Calculated properties

## CH₃ on iridium(111) with a Me-amd precoverage of 2.5 per nm², 1.61 nm² cell, Me-amd: N,N'-dimethylacetamidinate
rev-vdW-DF2 results
smallest bond length between C of the adsorbate and Ir of the surface: 2.12 Å
intramolecular C–H bond length of the adsorbed species: 1.10 Å